## Ge3 Ir4 Mn1 Y2 (P-4m2, tetragonal)
r2SCAN meta-GGA results
Ge 4s orbital occupancy per atom: 1.4
centroid of the occupied Ge 4s PDOS (EF = 0): -9.80 eV
Ge 4p orbital occupancy per atom: 2.9
centroid of the occupied Ge 4p PDOS (EF = 0): -4.27 eV